Computed values

adsorbed Co₂(CO)₈ on alpha-cristobalite SiO₂(101), 4.9 single SiOH/nm², associative (non-dissociative) adsorption at 0.61 nm⁻² / r²SCAN+rVV10 / E_def(surface): 0.05 eV / distortion energy of the adsorbate, E_dist,ads: 0.03 eV / interaction energy of adsorbate and substrate frozen in their adsorbed geometries: -0.77 eV / non-local van der Waals contribution to the adsorption energy: -0.46 eV
SiH3(NMe2) adsorbed on Si(100)-(2×1), with one H on each dimer atom, associative (non-dissociative) adsorption at 0.85 nm⁻² / r²SCAN+rVV10 / E_def(surface): 0.00 eV / distortion energy of the adsorbate, E_dist,ads: 0.01 eV / interaction energy of adsorbate and substrate frozen in their adsorbed geometries: -0.36 eV / non-local van der Waals contribution to the adsorption energy: -0.24 eV
InCl₃ adsorbed at the fluorinated (-111) face of monoclinic HfO₂, 18.3 F per square nanometre, associative (non-dissociative) adsorption at 0.76 nm⁻² / r²SCAN+rVV10 (remark: partly dissociated, with a bond stretched by over 18%; the surface is metastable, as it has a lower form; a bond of the surface opens) / E_def(surface): 1.90 eV / distortion energy of the adsorbate, E_dist,ads: 1.20 eV / interaction energy of adsorbate and substrate frozen in their adsorbed geometries: -4.33 eV / non-local van der Waals contribution to the adsorption energy: -0.47 eV / adsorption ΔZPE: 0.03 eV / ω_max of the adsorbate (harmonic): 411 cm-1
SiMe2Cl2 adsorbed on amorphous Al2O3 with 7.2 OH per nm², associative (non-dissociative) adsorption at 0.90 nm⁻² / r²SCAN+rVV10 (remark: one small patch, and a learned potential made the glass; the surface is metastable, as it has a lower form; at best metastable, as a reacted form is lower in r2SCAN+rVV10) / E_def(surface): 0.07 eV / distortion energy of the adsorbate, E_dist,ads: 0.02 eV / interaction energy of adsorbate and substrate frozen in their adsorbed geometries: -0.79 eV / non-local van der Waals contribution to the adsorption energy: -0.39 eV